Simulation summary

Calculations on GdBS3 (P-1) with DFT (r2SCAN) yield a modulus of rigidity of 22 GPa and a Young's modulus E of 57 GPa.
With DFT (r2SCAN), we obtain for NaAuGa (P-62m) a modulus of rigidity of 17 GPa and a Young's modulus E of 46 GPa.
Calculations on B<sub>8</sub>Ta<sub>3</sub> (Cmmm) with DFT (r2SCAN) yield a modulus of rigidity of 244 GPa and a Young's modulus E of 566 GPa.
Calculations on Be<sub>4</sub>RuSi (F-43m) with DFT (r2SCAN) yield a modulus of rigidity of 149 GPa and a Young's modulus E of 357 GPa.
With r2SCAN+rVV10, we obtain for AgBiCdO<sub>4</sub> (P2/m) (spin polarization neglected) a modulus of rigidity of 19.7 GPa and a Young's modulus E of 54.5 GPa.
With DFT (r2SCAN), we obtain for BaLiO<sub>4</sub>P (P31c) a modulus of rigidity of 21.9 GPa and a Young's modulus E of 60 GPa.
With DFT (PBE), we obtain for BPt (P6<sub>3</sub>/mmc) a modulus of rigidity of 47 GPa and a Young's modulus E of 132 GPa.
Calculations on AgB<sub>2</sub>LiO<sub>4</sub> (P1) with r2SCAN+rVV10 yield a modulus of rigidity of 28.5 GPa and a Young's modulus E of 74.6 GPa.
Calculations on Os<sub>3</sub>V (P6<sub>3</sub>/mmc) with DFT (PBE) yield a modulus of rigidity of 164.4 GPa and a Young's modulus E of 425 GPa.
With DFT (r2SCAN), we obtain for CaV2O6 (C2/m) a modulus of rigidity of 43 GPa and a Young's modulus E of 105 GPa.
Calculations on CoNiSi (Pnma) with DFT (r2SCAN) yield a modulus of rigidity of 106.4 GPa and a Young's modulus E of 276 GPa.
Calculations on HfN<sub>2</sub>Ta<sub>2</sub> (R-3m) with DFT (r2SCAN) yield a modulus of rigidity of 88.8 GPa and a Young's modulus E of 241 GPa.
With r2SCAN+rVV10, we obtain for chalcopyrite AuInTe<sub>2</sub> a modulus of rigidity of 15 GPa and a Young's modulus E of 42 GPa.
Calculations on WO2 (Pbcn) with DFT (r2SCAN) yield a modulus of rigidity of 132 GPa and a Young's modulus E of 345 GPa.
With r2SCAN+U, we obtain for Co2O(PO4) (C2/c) a modulus of rigidity of 79 GPa and a Young's modulus E of 202 GPa.
Calculations on La4Pt2Cd2As5 (R-3m) with DFT (r2SCAN) yield a modulus of rigidity of 35 GPa and a Young's modulus E of 92 GPa.
Calculations on CdIn<sub>2</sub>Ir (Cmcm) with DFT (r2SCAN) yield a modulus of rigidity of 30 GPa and a Young's modulus E of 82 GPa.
Calculations on Gd<sub>2</sub>Ir<sub>3</sub>Pt (R-3m) with DFT (r2SCAN) yield a modulus of rigidity of 89 GPa and a Young's modulus E of 232 GPa.
With DFT (r2SCAN), we obtain for orthorhombic RuScSi a modulus of rigidity of 57.6 GPa and a Young's modulus E of 154 GPa.
Calculations on M-type hexaferrite Fe<sub>12</sub>O<sub>19</sub>Sr with r2SCAN+U yield a modulus of rigidity of 75 GPa and a Young's modulus E of 198 GPa. Experimentally, it has a Young's modulus of 180 GPa (ceramic, 296 K).
Calculations on B<sub>2</sub>Co<sub>3</sub>Y (P6/mmm) with DFT (r2SCAN) yield a modulus of rigidity of 140 GPa and a Young's modulus E of 344 GPa.
Calculations on elpasolite K2NaScF6 (Fm-3m) with DFT (r2SCAN) yield a modulus of rigidity of 28 GPa and a Young's modulus E of 70 GPa.
With DFT (PBE), we obtain for α-LiNOSi a modulus of rigidity of 83 GPa and a Young's modulus E of 196 GPa.
Calculations on IrSi<sub>2</sub> (Fm-3m) with DFT (r2SCAN) yield a modulus of rigidity of 28 GPa and a Young's modulus E of 81 GPa.
Calculations on TiBeGe (P63/mmc) with DFT (r2SCAN) yield a modulus of rigidity of 98 GPa and a Young's modulus E of 236 GPa.
With DFT (r2SCAN), we obtain for B<sub>2</sub>Ir<sub>2</sub>ScW (P-62m) a modulus of rigidity of 160.9 GPa and a Young's modulus E of 406 GPa.
Calculations on zinc-blende MgSe with r2SCAN+rVV10 yield a modulus of rigidity of 17 GPa and a Young's modulus E of 46 GPa.
Calculations on Ni<sub>3</sub>Sc<sub>2</sub>Si<sub>4</sub> (Cmce) with DFT (PBE) yield a modulus of rigidity of 70 GPa and a Young's modulus E of 182 GPa.
Calculations on WC-type SZr (P-6m2) with DFT (r2SCAN) yield a modulus of rigidity of 92 GPa and a Young's modulus E of 229 GPa.
With DFT (PBE), we obtain for YPt2B (P6222) a modulus of rigidity of 51.8 GPa and a Young's modulus E of 140 GPa.
With DFT (PBE), we obtain for LiSi (I41/a) a modulus of rigidity of 36 GPa and a Young's modulus E of 87 GPa.
Calculations on SmOCl (R-3m) with r2SCAN+rVV10 yield a modulus of rigidity of 22 GPa and a Young's modulus E of 56 GPa.